With DFT-r2SCAN, we obtain for fcc Ag symmetric tilt Σ5 (210)/[001] GB with H solute (one solute atom per 0.75 nm²) (remark: this method missed its lab check) a solute binding energy at the most stable site relative to an interstitial site in bulk Ag, negative if bound of -0.14 eV.